Calculated properties

* Al (111)/CaO (001): r²SCAN+rVV10 (remark: this method failed its lab check) work of separation 0.92 J/m², work of adhesion (at most twice the metal's surface energy) 0.92 J/m², contact angle 96 degrees
* Pnma Sb₂Se₃ (101) grown on Fm-3m CdF₂ (110): r²SCAN+rVV10 work of separation 0.41 J/m², shortest distance across 2.50 Å, interface dipole 0.14 eV